Calculated properties

W₂Ta₃Ni (Cm), keeping the W₂Mo₃Ni lattice | DFT-r2SCAN | average nearest-neighbor distance ⟨d_NN⟩ 2.615 angstrom | average of the 12 shortest interatomic distances from the Ta site 2.825 angstrom
Pd₆In (R3̄), keeping the Au₆In lattice | DFT-r2SCAN | average nearest-neighbor distance ⟨d_NN⟩ 2.819 angstrom | average of the 14 shortest interatomic distances from the Pd site 3.064 angstrom
Au₈In (I4/mmm), keeping the Pd₈In lattice | DFT-r2SCAN | average nearest-neighbor distance ⟨d_NN⟩ 2.789 angstrom | average of the 12 shortest interatomic distances from the Au site 2.794 angstrom
CsY2TlS4 (P-6m2), on the lattice of CsY2TlSe4 | DFT-HSE06 | average nearest-neighbor distance ⟨d_NN⟩ 3.003 angstrom | average of the 3 shortest interatomic distances from the S site 2.826 angstrom
Cs3In3As2 (R-3m), on the lattice of Cs3Li3As2 | DFT-r2SCAN | average nearest-neighbor distance ⟨d_NN⟩ 3.112 angstrom | average of the 2 shortest interatomic distances from the In site 2.862 angstrom
MnTiCl6 (R-3), +3.38% shear strain between [11-20] and [0001] | DFT-HSE06 | average nearest-neighbor distance ⟨d_NN⟩ 2.360 angstrom | shortest bond length from Ti to its first coordination sphere 2.336 angstrom | maximum first-shell bond length around titanium 2.343 angstrom
Au2SiSe3 (Cmc21), on the lattice of Ag2SiSe3 | DFT-r2SCAN | average nearest-neighbor distance ⟨d_NN⟩ 2.326 angstrom | average of the 4 shortest interatomic distances from the Au site 2.876 angstrom
ZrPdCuIn (F4̄3m), keeping the TiPdCuIn lattice | DFT-r2SCAN | average nearest-neighbor distance ⟨d_NN⟩ 2.735 angstrom | average of the 8 shortest interatomic distances from the Zr site 2.735 angstrom
WMo₂S₆, 2D form, in-plane strain: +3%, biaxial | DFT-HSE06 | average nearest-neighbor distance ⟨d_NN⟩ 2.412 angstrom | z_max − z_min of the atomic positions 3.040 angstrom | shortest bond length from Mo to its first coordination sphere 2.416 angstrom | maximum first-shell bond length around molybdenum 2.416 angstrom
Nb₂Os (P3̄m1), keeping the V₂Os lattice | DFT-r2SCAN | average nearest-neighbor distance ⟨d_NN⟩ 2.551 angstrom | average of the 14 shortest interatomic distances from the Nb site 2.768 angstrom
LiInGe (F4̄3m), keeping the LiInSn lattice | DFT-PBEsol | average nearest-neighbor distance ⟨d_NN⟩ 2.887 angstrom | average of the 8 shortest interatomic distances from the Ge site 2.887 angstrom
Sn₃Te₄ (R3̄m), keeping the Pt₃Te₄ lattice | r²SCAN+rVV10 | average nearest-neighbor distance ⟨d_NN⟩ 2.802 angstrom | average of the 6 shortest interatomic distances from the Sn site 2.816 angstrom